DFT results

La$_{2}$FeSn$_{2}$ [No. 12] by r2SCAN -> electronic DOS at the Fermi energy 0.47 per eV per atom
La2YInN [P4/mmm] by r2SCAN+rVV10 -> electronic DOS at the Fermi energy 0.42 per eV per atom
Sr2Cu4GaSn3 [P-4m2] by r2SCAN -> electronic DOS at the Fermi energy 0.41 per eV per atom
PdGa [P213] by r2SCAN -> electronic DOS at the Fermi energy 0.26 per eV per atom